Simulation summary

Within r2SCAN+rVV10, HfP2Se6 (P-31c, No. 163) is found to have a ρ of 4.86 g cm⁻³ and an E_coh of 3.91 eV atom⁻¹.
As2Be3 (I-42d, No. 122) was studied in diffusion Monte Carlo on cohesion (with LDA's fixed nodes), where its DMC cohesive energy equals 3.31 eV atom⁻¹.
Mn3Zn (Cmcm, No. 63) was studied in DFT-r2SCAN, where its bulk modulus B0 equals 82 GPa.
As2TeZr2 (R-3m, No. 166) was studied in r2SCAN+rVV10, where its formation energy equals -1.10 eV atom⁻¹.
BaCr5Fe3 (C2/m, No. 12) was studied in DFT-r2SCAN, where its net spin moment equals 0.00 μB/atom.
Within r2SCAN+U, FFeO3Ti (P21, No. 4) is found to have a net spin moment of 0.00 μB/atom.
Within r2SCAN+U+rVV10, CoI7TiY (C2/m, No. 12) (remark: the magnetic order is undecided) is found to have a maximum magnetic moment on an individual atom of 2.08 μB and a μ0M of 0.00 T.
Li4Mn8Fe3AlO16 (P-4m2) was studied in DFT-HSE06, where its cell volume per atom equals 12.0 A^3/atom.
Ca3CdSe4 (Pm-3m, No. 221) was studied in r2SCAN+rVV10, where its cell volume per atom equals 25.0 A^3/atom.
InRu2Sb5 (Pmn21, No. 31) was studied in r2SCAN+rVV10 (remark: the magnetic order is undecided), where its maximum magnetic moment on an individual atom equals 0.36 μB, its μ0M equals 0.04 T, its abs((N_↑ − N_↓)/(N_↑ + N_↓)) at EF equals 78 % and its energy of the lowest non-ferromagnetic order relative to the ferromagnetic state equals 2 meV per magnetic atom.
Within DFT-r2SCAN, SrCaSc2O5 (P21/m) is found to have a net spin moment of 0.00 μB/atom.
CoF7Mo (P-1, No. 2) was studied in HSE06+D3, where its formation energy equals -2.49 eV atom⁻¹.